First-principles data

SrLaMgTaO6(011) [Pc] was studied in r2SCAN, where its surface energy equals 1.49 J/m^2.

GaMoF6(11-20) [R-3] was studied in r2SCAN+U, where its surface energy equals 0.95 J/m^2.

Within r2SCAN, Ni3RhSi4(001) [P21/m] (spin-unpolarized) is found to have a surface energy of 1.90 J/m^2.

Within r2SCAN, Ti8C2N3(221) [C2/m] is found to have a surface energy of 1.93 J/m^2.

Ga2AlN3(110) [Cmc21] was studied in r2SCAN+rVV10, where its surface energy equals 2.33 J/m^2.

Within r2SCAN, LaZn5(21-31) [P6/mmm] is found to have a surface energy of 1.15 J/m^2.

Mn3Au11(11-1) [C2/m] was studied in r2SCAN, where its surface energy equals 1.21 J/m^2.

The (100) surface of KSrN4 [I41/amd] was studied in r2SCAN+rVV10, where its surface energy equals 0.37 J/m^2.